Simulation summary

Q: What does r²SCAN+rVV10 give for CF3 adsorbed on bare α-Al2O3(0001) (coverage 0.73 per nm², intact)?
A: The shortest interfacial F-Al bond, adsorbate F to substrate Al is 2.05 Å and the largest C-F bond length change upon adsorption is 0.065 Å.